Computed values

Q: What does r²SCAN+rVV10 give for the mercury indium antimonide HgInSb<sub>2</sub> (space group R-3m, #166)?
A: The relative energy of the chalcopyrite form is -10 meV per atom.